Calculated properties

crystal; space group; system; functional; remark; quadrupole coupling eQVzz/h of ⁹¹Zr [MHz]; net spin on the atom (in its Voronoi cell) [electrons]
monoclinic ZrO2; P21/c; C on O's site, charge +2, spin 1, on the O site with 3 Zr at a mean 2.09 Å, about C1 symmetry, nucleus: Zr with 6 O at 2.03 to 2.32 Å and 1 C at 2.44 Å, 2.44 Å from the atom with the most spin; DD-PBE0 on HSE06 geometries; "this charge is never the stable one; the ground state is unsure"; -34.4; 0.083